According to OFR2, Cu₄IrTi in F4̄3m, no. 216 (biaxial ε∥ = +2.4%, (001) plane) has an electronic density of states near the Fermi level (within about 0.2 eV) of 0.803 states/eV per atom.
At the PBEsol+SOC level, InFe₃ in Fm3̄m, no. 225 shows an electronic density of states near the Fermi level (within about 0.2 eV) of 1.069 states/eV per atom, a highest spin magnetic moment among all atomic sites of 2.458 Bohr magnetons and a magnitude of the largest atomic orbital magnetic moment of 0.092 Bohr magnetons.
According to PBEsol, In₂Te in Fmm2, no. 42 ([100], [010] shear strain component = +3.6%) has an electronic density of states near the Fermi level (within about 0.2 eV) of 0.377 states/eV per atom, a mean Fermi speed of 7.753 10⁵ m/s, an E_strained − E_unstrained of 3.361 meV per atom and a shearing stress of 1.004 GPa.
According to r²SCAN-L, A15 SnNb₃ (biaxial ε∥ = -2%, (110) plane) (remark: doubtful: the cells may differ in a second way, such as a distortion that only some of them made, so their differences needn't come from the stated change) has an electronic density of states near the Fermi level (within about 0.2 eV) of 1.234 states/eV per atom.
According to r²SCAN-L, Pd₂Ge in P4/nmm, no. 129 has an electronic density of states near the Fermi level (within about 0.2 eV) of 0.196 states/eV per atom and a structural energy difference relative to the P6̄2m form of 43.40 meV per atom.
According to r2SCAN, Co₆IrMo in P4/mmm, no. 123 has an electronic density of states near the Fermi level (within about 0.2 eV) of 1.033 states/eV per atom, a spin polarisation of the electronic states near the Fermi level of -31.83 % and a highest spin magnetic moment among all atomic sites of 1.900 Bohr magnetons.
According to SCAN+rVV10, GeBiS in C2/m, no. 12 (constrained to the GeSbS lattice) has an electronic density of states near the Fermi level (within about 0.2 eV) of 0.157 states/eV per atom.
According to PBEsol, Al₄Ni₂CoZr in P4/mmm, no. 123 has an electronic density of states near the Fermi level (within about 0.2 eV) of 0.529 states/eV per atom.
According to vdW-DF, Y₃B in R3̄m, no. 166 has an electronic density of states near the Fermi level (within about 0.2 eV) of 1.885 states/eV per atom and a mean Fermi speed of 1.664 10⁵ m/s.
According to vdW-DF3-opt1, Ru₂SrSe₆ in P3̄1m, no. 162 has an electronic density of states near the Fermi level (within about 0.2 eV) of 0.374 states/eV per atom.
At the HSE06 level, Sn₇Au₂Ca in I4/mmm, no. 139 (+2.25% strain applied along the [001] axis) shows an electronic density of states near the Fermi level (within about 0.2 eV) of 0.379 states/eV per atom.
According to WC, GaHf₂C in R3m, no. 160 (at a pressure of 4 GPa) (remark: doubtful: the average over energy may be far from the value at the Fermi level itself, and can even change the other way) has an electronic density of states near the Fermi level (within about 0.2 eV) of 0.279 states/eV per atom.